Computed values

According to DFT (r2SCAN), Hf3CS3 (I4132) has a bulk modulus of 113 GPa.

According to hybrid DFT (HSE06), Ca2AlNbO6 (Fm-3m) has a computed band gap of 4.54 eV.

According to r2SCAN+rVV10, against HSE06's band edges, O_i in In7Te10 (R32) has a defect's acceptor level, above the valence-band top of 1.25 eV and a defect's deepest level, from the nearer band edge of 0.47 eV.

According to DFT (r2SCAN), K2MgTe2 (Ibam) (no spin) has a bulk modulus of 18 GPa.

At the DFT (r2SCAN) level, Ba5Bi2O2 (P4/mmm) shows a shear modulus of 17 GPa and a Young's modulus of 44 GPa.

At the r2SCAN0 level, Bi8CuAl7(BO3)16 (P1) (remark: the magnetic order is undecided) shows a largest atomic moment of 1.11 μB and a magnetisation of 0.02 T.

At the DFT (r2SCAN) level, the (110) surface of SrCd (Pm-3m) (remark: on (110), C next to Sr, H to Cd and Sr) shows a barrier to splitting gaseous CH4 in r2SCAN of 1.151 eV and a transition-state energy for splitting CH4 in r2SCAN of 1.15 eV.

According to r2SCAN, against HSE06's band edges, Mn_i in hexagonal La2O3 (P-3m1) has a defect's donor level, below the conduction-band bottom of 0.91 eV, a defect's acceptor level, above the valence-band top of 4.66 eV and a defect's deepest level, from the nearer band edge of 2.20 eV.

At the DFT (r2SCAN) level, the (30-1) surface of Ni5Ge3 (C2/c) (no spin) shows a surface energy of 1.46 J/m2.

According to DFT (r2SCAN), Sr2YTaO6 (I4/m) has a density of 6.36 g/cm³, an energy above competing phases of 16 meV/atom and a cohesive energy of 6.73 eV/atom.

According to r2SCAN+rVV10, half-Heusler LiMgP (F-43m) has a density of 1.94 g/cm³, an energy above competing phases of -91 meV/atom and a cohesive energy of 3.22 eV/atom.

According to DFT (r2SCAN), Zn15Hf16RuO48 (P1) has a shear modulus of 76 GPa and a Young's modulus of 201 GPa.